Computed values

Task: estimate the HSE06 + transition-state theory with r²SCAN prefactors result for H interstitial in low-density amorphous InGaZnO4 (5.24 g/cm³) (N = 168 atoms, sample 4) (remark: a learned potential made the glass; the activation energy is too high, to judge by measurements).
Answer: log10 D_eff [cm²/s] (T = 100 °C, E_F = CBM, trapping at q = -1) -18.8, log10 D_eff [cm²/s] (T = 200 °C, E_F = CBM, trapping at q = -1) -15.4, log10 D_eff [cm²/s] (T = 300 °C, E_F = CBM, trapping at q = -1) -13.1 and log10 D_eff [cm²/s] (T = 400 °C, E_F = CBM, trapping at q = -1) -11.6

Task: estimate the HSE06 (relaxed in HSE06) + transition-state theory with r²SCAN prefactors result for O vacancy in amorphous In–Ga–Zn–O with a cation ratio In:Ga:Zn of 1:1:4 (N = 156 atoms, sample 1) (remark: a learned potential made the glass; not checked against measurements; the highest saddle's energy is only estimated).
Answer: defect diffusivity at 100 °C in charge state +2, as log10(D in cm²/s) -24.2, defect diffusivity at 200 °C in charge state +2, as log10(D in cm²/s) -19.4, defect diffusivity at 300 °C in charge state +2, as log10(D in cm²/s) -16.3 and defect diffusivity at 400 °C in charge state +2, as log10(D in cm²/s) -14.1

Task: estimate the r²SCAN + transition-state theory result for an O vacancy in amorphous In-Ga-Zn oxide (In:Ga:Zn = 2:1:1) (171-atom sample no. 4) (remark: a learned potential made the glass; not checked against measurements; corrected for the glass's own relaxation).
Answer: defect diffusivity at 100 °C in charge state +2, as log10(D in cm²/s) -17.0, defect diffusivity at 200 °C in charge state +2, as log10(D in cm²/s) -13.8, defect diffusivity at 300 °C in charge state +2, as log10(D in cm²/s) -11.8 and defect diffusivity at 400 °C in charge state +2, as log10(D in cm²/s) -10.3

Task: estimate the r²SCAN + transition-state theory result for an O vacancy in amorphous In-Ga-Zn oxide (In:Ga:Zn = 5:1:6) (162-atom sample no. 2) (remark: a learned potential made the glass; not checked against measurements; corrected for the glass's own relaxation).
Answer: defect diffusivity at 100 °C in charge state +2, as log10(D in cm²/s) -19.0, defect diffusivity at 200 °C in charge state +2, as log10(D in cm²/s) -15.0, defect diffusivity at 300 °C in charge state +2, as log10(D in cm²/s) -12.5 and defect diffusivity at 400 °C in charge state +2, as log10(D in cm²/s) -10.6

Task: estimate the HSE06 + transition-state theory with r²SCAN prefactors result for hydrogen interstitial (H_i) in a-In-Ga-Zn-O with In:Ga:Zn = 3:1:1 (N = 168 atoms, sample 7) (remark: a learned potential made the glass; the activation energy is too high, to judge by measurements).
Answer: defect diffusivity at 100 °C in charge state +1, as log10(D in cm²/s) -17.7, defect diffusivity at 200 °C in charge state +1, as log10(D in cm²/s) -14.3, defect diffusivity at 300 °C in charge state +1, as log10(D in cm²/s) -12.0 and defect diffusivity at 400 °C in charge state +1, as log10(D in cm²/s) -10.4

Task: estimate the DD-PBE0 + transition-state theory with r²SCAN prefactors result for hydrogen interstitial (H_i) in amorphous In-Zn oxide with In:Zn = 1:2 (N = 156 atoms, sample 4) (remark: a learned potential made the glass; the activation energy is too high, to judge by measurements).
Answer: defect diffusivity at 100 °C in charge state +1, as log10(D in cm²/s) -16.7, defect diffusivity at 200 °C in charge state +1, as log10(D in cm²/s) -13.5, defect diffusivity at 300 °C in charge state +1, as log10(D in cm²/s) -11.4 and defect diffusivity at 400 °C in charge state +1, as log10(D in cm²/s) -9.9

Q: What does HSE06 (relaxed in HSE06) + transition-state theory with r²SCAN prefactors give for hydrogen interstitial (H_i) in a-In-Ga-Zn-O with In:Ga:Zn = 1:4:1 (N = 174 atoms, sample 7) (remark: a learned potential made the glass; the activation energy is too high, to judge by measurements)?
A: The log10 D_eff [cm²/s] (T = 100 °C, E_F = CBM, trapping at q = -1) is -18.7, the log10 D_eff [cm²/s] (T = 200 °C, E_F = CBM, trapping at q = -1) is -15.2, the log10 D_eff [cm²/s] (T = 300 °C, E_F = CBM, trapping at q = -1) is -12.9 and the log10 D_eff [cm²/s] (T = 400 °C, E_F = CBM, trapping at q = -1) is -11.3.

Task: estimate the r²SCAN + transition-state theory result for hydrogen interstitial (H_i) in a-In-Ga-Zn-O with In:Ga:Zn = 2:1:3 (mean of the samples) (remark: a learned potential made the glass; the activation energy is too high, to judge by measurements).
Answer: log10 D_eff [cm²/s] (T = 100 °C, E_F = CBM, trapping at q = -1) -18.3, log10 D_eff [cm²/s] (T = 200 °C, E_F = CBM, trapping at q = -1) -14.7, log10 D_eff [cm²/s] (T = 300 °C, E_F = CBM, trapping at q = -1) -12.4 and log10 D_eff [cm²/s] (T = 400 °C, E_F = CBM, trapping at q = -1) -10.8